Simulation summary

According to r2SCAN, BaAu2Si (I-42d) has a Bader volume averaged over Ba sites of 30.8 Å3, a Bader volume averaged over Au sites of 32.5 Å3 and a Bader volume averaged over Si sites of 20.8 Å3.
At the r2SCAN level, Ga5Mn2Y (I4/mmm, no. 139) shows a 4p-projected electron count per Ga site in the occupied bands of 2.1 and a DOS-weighted average of E − EF over occupied Ga 4p states of -3.42 eV.
According to r2SCAN, Er3P4Pd7 (C2/m, no. 12) has an elastic stiffness C44 of 69.4 GPa, an elastic stiffness C55 of 52.8 GPa, an elastic stiffness C66 of 62.7 GPa, an elastic stiffness C15 of -7.0 GPa, an elastic stiffness C25 of -2.6 GPa and an elastic stiffness C35 of 6.7 GPa.
At the r2SCAN level, AuInPt6 (P4/mmm, no. 123) shows a shear modulus of 48.4 GPa, a modulus of elasticity of 136 GPa, a Poisson's ratio of 0.40, a density of 19.3 g cm⁻³, an inverse volume compressibility of 229 GPa and a universal anisotropy of 0.42.
According to r2SCAN, GeNiPd (P-62m, no. 189) has a zz component of the Ni electric-field-gradient tensor in its principal axis system of -1.24 ×10²¹ V/m², a Ni-site field-gradient asymmetry parameter of 0.27, a modulus of the nickel nuclear quadrupole coupling e²Qq/h of 4.84 MHz, a highest nuclear quadrupole resonance frequency of nickel of 2.45 MHz, a zz component of the Pd electric-field-gradient tensor in its principal axis system of -2.99 ×10²¹ V/m² and a Pd-site field-gradient asymmetry parameter of 0.83.
According to r2SCAN+U, Ce2O4Rb (Cmcm, no. 63) has a Ce–O nearest-neighbor distance of 2.19 Å and a Rb–O nearest-neighbor distance of 2.85 Å.
At the r2SCAN level, CuNbV (P21/m, no. 11) shows a V–V nearest-neighbor distance of 2.56 Å, a Cu–Cu nearest-neighbor distance of 2.60 Å and a Nb–Nb nearest-neighbor distance of 2.61 Å.
According to r2SCAN, the 237Np nuclear gamma resonance (NGR) spectrum of Na2NpO6Sr2 (C2/m, no. 12) has a Np Mössbauer isomer shift with respect to NpAl2 of -61 mm/s.